Computed values

| compound | case | method | remark | initial-state O 1s binding-energy shift (relative to its element's mean in the defect-free film) [eV] | initial-state O 1s binding-energy shift (relative to the same atom without the defect) [eV] |
|---|---|---|---|---|---|
| amorphous InGaZnO4 of low density (4.75 g/cm³) | O atom (bonded to 2 In and 1 Ga; 3.99 Å from the defect) at an O vacancy (charge +2; the missing O was bonded to 1 In, 1 Ga and 1 Zn; nearest metals Zn at 2.0 Å, In at 2.3 Å, Ga at 2.9 Å, Zn at 3.2 Å and Ga at 3.3 Å) | r²SCAN | not checked against measurements; a learned potential made the glass; without the cell's charged background, about 0.2 eV higher per unit of positive charge; with the core hole its sign may differ | 0.34 | 0.52 |